r2SCAN meta-GGA gives GaIn$_{2}$Sb$_{2}$As (Cm, monoclinic) (remark: doubtful: it includes the strain energy of another functional's geometry) a formation energy of -0.27 eV per atom.

DFT (PBE) predicts that InLa$_{3}$ (Fm$\bar{3}$m, cubic) has a formation energy of -0.16 eV per atom.

r²SCAN+D3(BJ) predicts that wurtzite MgTe (remark: doubtful: it includes the strain energy of another functional's geometry) has a formation energy of -1.03 eV per atom. When MgTe (P63mc) is measured, the formation enthalpy is -209.2 kJ/mol (wurtzite, 298 K).

MACE-MPA-0 (machine-learned potential) predicts that CdI2-type VTe$_{2}$ (remark: doubtful: it includes the strain energy of another functional's geometry) has a formation energy of -0.32 eV per atom.

optB88-vdW gives TaNbN2 (Pmm2) (remark: doubtful: it includes the strain energy of another functional's geometry) a formation energy of -1.55 eV per atom.

DFT (PBEsol) predicts that a 2D slab of GaIn$_{2}$Se$_{2}$S (remark: doubtful: it includes the strain energy of another functional's geometry) has a formation energy of -0.49 eV per atom.

PET-OMat-S (machine-learned potential) gives SnHfSe$_{4}$ (I4$_{1}$/a, tetragonal) a formation energy of -0.68 eV per atom.

WC gives ZrSn2GeO8 (Pm) (remark: doubtful: it includes the strain energy of another functional's geometry) a formation energy of -2.14 eV per atom.